DFT results

La(SH)3 (P63/m) / r2SCAN / mean on site force constant (La): 124 N/m / mean on site force constant (H): 146 N/m / mean on site force constant (S): 200 N/m
ordered Ga0.25Al0.75N (P-43m) / r2SCAN / mean on site force constant (Ga): 310 N/m / mean on site force constant (Al): 350 N/m / mean on site force constant (N): 338 N/m
AgSn4(PO4)6 (P-1) / r2SCAN / mean on site force constant (Ag): 91 N/m / mean on site force constant (Sn): 437 N/m / mean on site force constant (P): 983 N/m / mean on site force constant (O): 359 N/m
BaZnOTe (P63mc) / r²SCAN+rVV10 / mean on site force constant (Ba): 95 N/m / mean on site force constant (Zn): 118 N/m / mean on site force constant (O): 128 N/m / mean on site force constant (Te): 95 N/m
MgZrN2 (I41/amd) / r2SCAN / mean on site force constant (Mg): 131 N/m / mean on site force constant (Zr): 296 N/m / mean on site force constant (N): 204 N/m
Fe7Co (Im-3m) / r2SCAN / mean on site force constant (Fe): 179 N/m / mean on site force constant (Co): 182 N/m
SrMnSi2O6 (C2/c) / r²SCAN+U / mean on site force constant (Sr): 125 N/m / mean on site force constant (Mn): 146 N/m / mean on site force constant (Si): 716 N/m / mean on site force constant (O): 303 N/m
Sc2VMoO6 (R3) / r²SCAN+U / mean on site force constant (Sc): 237 N/m / mean on site force constant (V): 296 N/m / mean on site force constant (Mo): 362 N/m / mean on site force constant (O): 193 N/m
ordered Mg0.875Cd0.0625Zn0.0625O (P4/mmm) / r2SCAN / mean on site force constant (Mg): 178 N/m / mean on site force constant (Cd): 263 N/m / mean on site force constant (Zn): 151 N/m / mean on site force constant (O): 187 N/m
BaBiSbO6 (P-31c) / r2SCAN / mean on site force constant (Ba): 78 N/m / mean on site force constant (Bi): 491 N/m / mean on site force constant (Sb): 550 N/m / mean on site force constant (O): 198 N/m
zinc-blende GaP (F-43m) / r2SCAN / mean on site force constant (Ga): 172 N/m / mean on site force constant (P): 206 N/m
Mg2FeTaO6 (R3) / r²SCAN+U / mean on site force constant (Mg): 168 N/m / mean on site force constant (Fe): 248 N/m / mean on site force constant (Ta): 531 N/m / mean on site force constant (O): 220 N/m